DFT results

Sn2Ge4Si3C3 (P1) / MACE-MPA-0 (machine-learned potential) / longitudinal sound velocity v_l (polycrystalline): 5.214 km s⁻¹ / polycrystalline transverse sound velocity: 2.519 km s⁻¹ / Debye temperature from elastic constants: 323.3 K
HfZn₂Sb (#119) / MACE-MPA-0 (machine-learned potential) / VRH shear modulus G: 59.53 GPa / polycrystalline Young's modulus (Hill): 151.0 GPa / elastic tensor component C11: 161.8 GPa / elastic tensor component C12: 103.4 GPa / elastic tensor component C13: 62.26 GPa / elastic tensor component C33: 200.0 GPa
AlNi₂Cu₃ (#191) / HSE12s / elastic tensor component C44: 43.15 GPa / Voigt-Reuss-Hill Poisson ratio ν_VRH: 0.331 / longitudinal sound velocity v_l (polycrystalline): 5.239 km s⁻¹ / polycrystalline transverse sound velocity: 2.631 km s⁻¹ / Debye temperature from elastic constants: 375.9 K
La₂C₂N₄ClF (#6) / PBEsol / K_0: 80 GPa
ordered Ge₀.₇₅Si₀.₂₅ (#156), (0001) in-plane biaxial strain of -1% / HSE06 / theoretical direct gap E_g,dir: 0.750 eV
LuYO3 (P21/m) / LDA / effective mass of electrons: 0.55 m_0
Bi₂In₂S₃O₃ (#1) / MACE-MPA-0 (machine-learned potential) / VRH shear modulus G: 21.70 GPa / polycrystalline Young's modulus (Hill): 58.76 GPa / maximum phonon frequency at Γ (simulation cell): 457.0 cm^-1 / energy relative to the composition-weighted average of BiInO₃ and BiInS₃ in their R-3 forms: 72.09 meV atom⁻¹ / Voigt-Reuss-Hill Poisson ratio ν_VRH: 0.354 / longitudinal sound velocity v_l (polycrystalline): 3.875 km s⁻¹
CrCo₈ (#139) / PET-OMat-S (machine-learned potential) / E_f: 0.1 eV atom⁻¹